Task: estimate the DFT-r2SCAN result for Rh at the Σ3 (110) twist grain boundary in bcc Mo (one solute atom per 0.84 nm²) (remark: not checked against measurements).
Answer: E(solute at its as-cleaved free-surface site) − E(solute on a substitutional site in bulk Mo) -0.93 eV